trigonal CsNa2I3 (P-3m1, #164) was studied in GGA-PBEsol, where its hole eff. mass (directional harmonic avg.) equals 0.883 m_0, its G_Hill equals 6.95 GPa, its aggregate Young's modulus Y (VRH) equals 17.94 GPa, its elastic stiffness constant C11 equals 20.76 GPa and its elastic stiffness constant C12 equals 8.69 GPa.

rhombohedral ordered K0.8Li0.2I (R-3m, #166) was studied in EV93, where its hole eff. mass (directional harmonic avg.) equals 6.033 m_0.

Within r2SCAN+rVV10, monoclinic Zr3Se4TeS (Cm, #8) is found to have a hole eff. mass (directional harmonic avg.) of 0.275 m_0.

Within rSCAN, tetragonal ScYN2 (P4/nmm, #129) is found to have a hole eff. mass (directional harmonic avg.) of 0.371 m_0.

monoclinic Sr2ScNbO6 (C2/m, #12) was studied in vdW-DF-cx (remark: doubtful), where its hole eff. mass (directional harmonic avg.) equals 2.064 m_0.

rhombohedral CdIn2GeO6 (R-3, #148) was studied in GGA-PBEsol, where its hole eff. mass (directional harmonic avg.) equals 1.625 m_0, its G_Hill equals 63.58 GPa, its aggregate Young's modulus Y (VRH) equals 166.1 GPa, its elastic stiffness constant C11 equals 280.9 GPa and its elastic stiffness constant C12 equals 134.6 GPa.

Within OFR2, monoclinic SrZnPtO4 (P2/m, #10) (remark: doubtful) is found to have a hole eff. mass (directional harmonic avg.) of 1.089 m_0.

Within mBJ, BaMg3O4 (Cmmm) is found to have a hole eff. mass (directional harmonic avg.) of 1.181 m_0.

Within GGA-PBEsol, NaLiMgTe2 (P3m1) is found to have a hole eff. mass (directional harmonic avg.) of 0.601 m_0, a G_Hill of 13.01 GPa, an aggregate Young's modulus Y (VRH) of 33.23 GPa, an elastic stiffness constant C11 of 49.21 GPa and an elastic stiffness constant C12 of 20.97 GPa.

monoclinic Mg2TiGeO6 (C2/m, #12) was studied in r2SCAN+D3(BJ)-ATM, where its hole eff. mass (directional harmonic avg.) equals 1.013 m_0.

Within r²SCAN, triclinic BeAg2GeTe3Se (P1, #1) is found to have a hole eff. mass (directional harmonic avg.) of 0.217 m_0.

Within r²SCAN, Mg2PbGeP2As2 (C2) is found to have a hole eff. mass (directional harmonic avg.) of 0.230 m_0, an ω_max(Γ) of the simulation cell of 357.4 cm^-1 and a MgGePAs–MgPbPAs mixing energy (I212121 endmembers as reference) of 3.920 meV/atom.

orthorhombic YCuSnSe3 (Ama2, #40) was studied in BEEF-vdW, where its hole eff. mass (directional harmonic avg.) equals 0.860 m_0.

monoclinic La2YScO8 (Cm, #8) was studied in GGA-PBEsol, where its hole eff. mass (directional harmonic avg.) equals 1.877 m_0, its G_Hill equals 53.27 GPa, its aggregate Young's modulus Y (VRH) equals 142.2 GPa, its ω_max(Γ) of the simulation cell equals 867.4 cm^-1, its LaYO4–LaScO4 mixing energy (Cm endmembers as reference) equals 3.232 meV/atom and its Poisson's ratio from the Hill-averaged bulk and shear moduli equals 0.334.

Within r²SCAN, Mg2Pb2SnS5 (R3m) is found to have a hole eff. mass (directional harmonic avg.) of 0.314 m_0.

Within GGA-PBEsol, rhombohedral BaCaPCl (R3m, #160) is found to have a hole eff. mass (directional harmonic avg.) of 0.839 m_0, a G_Hill of 16.55 GPa, an aggregate Young's modulus Y (VRH) of 42.62 GPa, an elastic stiffness constant C11 of 60.26 GPa and an elastic stiffness constant C12 of 24.55 GPa.